First-principles data

Ti2TaNbCo12 in I4/mmm, #139 by DFT (PBE) => total magnetic moment per atom 0.54 μB per atom
Mo3Fe3Ge2 in Pmmm, #47 by rSCAN => total magnetic moment per atom 0.93 μB per atom
DyMn2Si2 in I4/mmm, #139 by DFT (r2SCAN) => total magnetic moment per atom 1.81 μB per atom [lab value: saturation moment per atom = 1.31 μB (ThCr2Si2 type, powder, 4.2 K, at 20 kOe, Faraday method)]
FeCoNi in P3m1, (11-20) surface, 10.0 Å film by DFT (PBE) => total magnetic moment per atom 1.68 μB per atom
γ′-TiCo3(111), 6.1 Å slab by DFT (PBEsol) => total magnetic moment per atom 0.78 μB per atom
NiFe, (001) film, about 9 Å thick ({110} on the underlying cubic axes), with Ru for the outermost Fe by DFT (LDA) => total magnetic moment per atom 1.27 μB per atom
MnO2, (100) film, about 9 Å thick, with Se for the outermost O by DFT (r2SCAN) => total magnetic moment per atom 1.04 μB per atom
RhCoNi3 in Imm2, #44 by DFT (PBEsol) => total magnetic moment per atom 0.90 μB per atom